First-principles data

Sr4RhAg2, (110) film, about 13 Å thick (on the ordered crystal's own axes), with Ca for the outermost Sr by GGA-PBEsol => work function 2.8 eV
(110)-oriented Co2CuAl3 surface [No. 123], 4.0 Å film by GGA-PBEsol => work function 4.7 eV
(010)-oriented IrNi5 surface [No. 8], 7.6 Å film by r²SCAN => work function 4.4 eV
(10-10)-oriented Ta2RuN3 surface [No. 189], 4.4 Å film by r²SCAN => work function 4.7 eV
Sc2Ag2C, (11-20)-oriented slab, about 10 Å thick (on the ordered crystal's own axes), with Hf for the outermost Sc by r²SCAN => work function 3.6 eV
(001)-oriented MnAlSi surface [No. 129], 17.1 Å film by r²SCAN (remark: doubtful) => work function 4.8 eV
(010)-oriented Cs2PdAuO4 surface [No. 38], 7.8 Å film by GGA-PBEsol => work function 3.8 eV
(001)-oriented IrAg2Zn8 surface [No. 71], 11.4 Å film by r²SCAN => work function 4.1 eV
(10-11)-oriented Ni2AuSn4 surface [No. 166], 7.2 Å film by GGA-PBEsol => work function 4.4 eV
Y2PdGe [P21/m], (010) surface, 12.8 Å film by r²SCAN+SOC => work function 3.3 eV
(110)-oriented Ta4Mo5 surface [No. 139], 6.8 Å film by MS0 => work function 4.7 eV
(010)-oriented NbRu2NiAl2 surface [No. 38], 6.3 Å film by LDA => work function 4.8 eV
(100)-oriented LaIrGa3 surface [No. 107], 6.4 Å film by SCAN+rVV10 => work function 4.0 eV
Hf2CSi [P63/mmc], (11-20) surface, 4.9 Å film by r²SCAN => work function 3.3 eV
(110)-oriented TaMnFeSn surface [No. 216], 12.9 Å film by MS1 => work function 4.4 eV
(101)-oriented Hf4NiSi surface [No. 124], 6.0 Å film by HSE => work function 3.6 eV
(001)-oriented SrIr4In6 surface [No. 121], 15.0 Å film by GGA-PBEsol => work function 4.2 eV
(101)-oriented Mg5Y surface [No. 123], 10.0 Å film by r²SCAN => work function 3.7 eV
(110)-oriented Ti2WNi surface [No. 123], 10.9 Å film by GGA-PBEsol => work function 4.4 eV
Au2Cu8Si [C2/m], (100) surface, 6.3 Å film by r²SCAN => work function 4.6 eV
(100)-oriented CoSn2 surface [No. 140], 6.3 Å film by r²SCAN => work function 4.2 eV
(100)-oriented Al5P2Sb3 surface [No. 119], 6.2 Å film by r²SCAN (remark: doubtful) => work function 5.0 eV
Ac2SnAt2, As substituting for Sn in a sheet, 1 in 7 by r²SCAN (remark: doubtful) => work function 3.8 eV
(100)-oriented Zr2Si surface [No. 139], 3.9 Å film by HSE => work function 3.5 eV
(110)-oriented Au8Ge surface [No. 139], 18.5 Å film by LDA => work function 5.0 eV
(11-20)-oriented Ba2SrZn2Ga2 surface [No. 166], 9.0 Å film by optB88-vdW => work function 2.9 eV
V8AlGe2 [C2/m], (001) surface, 11.2 Å film by r²SCAN+D3(BJ)-ATM (remark: doubtful: the cells may be in different spin or electronic states, so their differences needn't come from the stated change) => work function 3.6 eV
(11-20)-oriented Hf4C2AsSe surface [No. 187], 5.1 Å film by HSE => work function 3.7 eV
(001)-oriented C54 RuAl2 surface, 4.4 Å film by TASK (remark: doubtful) => work function 4.3 eV
(11-20)-oriented FeNiGe surface [No. 194], 8.0 Å film by optB88-vdW (remark: not the ground state) => work function 4.7 eV
(10-10)-oriented Mn6Ge2P surface [No. 189], 21.9 Å film by r²SCAN => work function 4.3 eV
(110)-oriented Mg3HfAu4 surface [No. 123], 4.6 Å film by GGA-PBEsol => work function 4.0 eV